First-principles data

At the MACE-MPA-0 (machine-learned potential) level, Ta2TiCo9 [R3m] (remark: without LO-TO splitting) shows a top zone-centre optical mode of 264 cm⁻¹.
According to PBEsol, monoclinic ordered Ga0.4In0.6N [No. 12] has a reciprocal of the direction-averaged inverse hole effective mass of 0.563 m_e.
According to r2SCAN+SOC, hexagonal YGaGe [No. 194] has an electronic density of states near the Fermi level (within about 0.2 eV) of 0.279 states/eV per atom.
According to PBEsol, trigonal Pt2NiAgAl6 [No. 156] has a calculated band gap of 0.00 eV.
According to r2SCAN, trigonal MgO [No. 156] has a strong-absorption edge at α = 10 × 10⁴ cm⁻¹ of 5.026 eV, an optical reflectance for 589 nm light of 6.441 %, a real refractive index (589 nm) of 1.680, an optical constant k at λ = 589 nm of 0.000, a real refractive index (193 nm) of 1.869 and an optical constant k at λ = 193 nm of 0.307. When MgO (Fm-3m) is measured, the refractive index is 1.74 (mean index).
According to PBEsol, monoclinic IrSbTe [No. 14] has an electronic density of states near the Fermi level (within about 0.4 eV) of 0.088 states/eV per atom.
At the SevenNet-0 (machine-learned potential) level, hexagonal ScCo2C [No. 180] (under uniaxial strain of +2.4% in the [1-100] direction, other dimensions fixed) shows a ΔE vs. the undeformed cell of 3.678 meV/atom and a uniaxial tensile stress (negative in compression) of 4.226 GPa.
According to BEEF-vdW, trigonal LaTiPt2Ge2 [No. 164] has an electronic density of states near the Fermi level (within about 0.2 eV) of 0.712 states/eV per atom.
At the PBEsol+D3(BJ) level, CFN [Pmmn] (at 1.5 GPa) shows a reciprocal of the direction-averaged inverse hole effective mass of 1.596 m_e.
At the WC level, tetragonal Ta4ZrFe5 [No. 123] (under 6 GPa pressure) shows a magnetic moment per atom of 0.38 Bohr magnetons per atom.
According to PBEsol, tetragonal Pt5Li [No. 123] has a ΔEf of -0.13 eV per atom.
At the MS1 level, Zr2BC [Cmcm] shows a cell volume per atom of 13.5 Å³ per atom.
According to r2SCAN, orthorhombic VPd4Au3 [No. 69] ((001) plane strained biaxially by -3%, remaining dimensions unchanged) (remark: doubtful: the cells may be in different spin or electronic states, so their differences needn't come from the stated change) has an electronic density of states near the Fermi level (within about 0.4 eV) of 0.684 states/eV per atom, a maximum site-projected spin moment of 1.838 Bohr magnetons, a ΔE vs. the undeformed cell of 32.85 meV/atom and a direction-averaged in-plane stress σip (positive for tension) of -12.62 GPa.
According to HSE06+D3, tetragonal CS2 [No. 136] (remark: doubtful) has a reciprocal of the direction-averaged inverse hole effective mass of 1.117 m_e.
At the r2SCAN level, CaWF6 [Fm-3m] shows a cell volume per atom of 18.8 Å³ per atom.
At the PBEsol level, tetragonal CuAgAs2N4 [No. 82] shows a cell volume per atom of 11.9 Å³ per atom.
At the SevenNet-l3i5+D3(BJ) (machine-learned potential) level, Tl2Al2Se3Te [Pm] shows a cell volume per atom of 28.8 Å³ per atom.
At the PET-MAD-S 1.6 (machine-learned potential) level, TiPd [P4/nmm] (on the lattice of TiAg) shows a K0 of 77 GPa.
At the LDA level, tetragonal CaMnAs [No. 129] (under 4.5 GPa pressure) shows an electronic density of states near the Fermi level (within about 0.2 eV) of 0.534 states/eV per atom, a degree of spin polarisation around EF of -18.54 % and a maximum site-projected spin moment of 1.819 Bohr magnetons.
According to r2SCAN, tetragonal MgCdSc3Ag [No. 139] (-2% (110) biaxial strain) has an electronic density of states near the Fermi level (within about 0.4 eV) of 0.866 states/eV per atom, a ΔE vs. the undeformed cell of 5.283 meV/atom and a direction-averaged in-plane stress σip (positive for tension) of -1.741 GPa.
At the PET-OMAD-S (machine-learned potential) level, Sn3Zn3Se5Te [P4mm] shows a ΔEf of -0.35 eV per atom.
At the MS0 level, cubic CoIn4 [No. 229] shows an electronic density of states near the Fermi level (within about 0.2 eV) of 0.419 states/eV per atom, a degree of spin polarisation around EF of 16.12 % and a maximum site-projected spin moment of 1.244 Bohr magnetons.
At the r2SCAN0 level, orthorhombic SnGe3Se3Te [No. 38] ((100) plane strained biaxially by +2%, remaining dimensions unchanged) shows a calculated band gap of 1.13 eV.
According to PET-OMat-S (machine-learned potential), TiTaCo4Pt2 [Pmm2] has a K0 of 204 GPa.
At the PBEsol+SOC level, NiCoSn4 [I422] shows a calculated band gap of 0.00 eV.
At the PBEsol level, Cr2W5 [C2/m] (-1.2% biaxial strain in the (010) plane) shows an electronic density of states near the Fermi level (within about 0.2 eV) of 0.550 states/eV per atom, a ΔE vs. the undeformed cell of 8.091 meV/atom and a direction-averaged in-plane stress σip (positive for tension) of -7.215 GPa.
According to r2SCAN, cubic Ti7Te [No. 225] has a lattice parameter a of 8.236 Å, a ρ of 5.501 g/cm³, a ⟨dNN⟩ of 2.912 Å, a distance from tellurium to the closest atom in its first coordination shell of 2.912 Å and a d_max from Te to its first coordination shell of 2.912 Å.
At the SevenNet-0+D3(BJ) (machine-learned potential) level, tetragonal Zn2Hg2SSe3 [No. 113] (remark: without LO-TO splitting) shows a top zone-centre optical mode of 266 cm⁻¹.
At the PBEsol level, tetragonal Nb2Co2GaBi [No. 122] (remark: without LO-TO splitting) shows a top zone-centre optical mode of 288 cm⁻¹.
According to r2SCAN+rVV10, rhombohedral CrF6 [No. 148] (under 6 GPa pressure) has a cell volume per atom of 10.1 Å³ per atom.
According to LDA, Hf3TiCu6 [Amm2] has an electronic density of states near the Fermi level (within about 0.2 eV) of 0.903 states/eV per atom and a maximum site-projected spin moment of 0.001 Bohr magnetons.
At the HISS level, hexagonal NbCo2 [No. 194] (+0.8% (0001) biaxial strain) shows an electronic density of states near the Fermi level (within about 0.4 eV) of 0.377 states/eV per atom, a degree of spin polarisation around EF of 11.01 % and a maximum site-projected spin moment of 2.115 Bohr magnetons.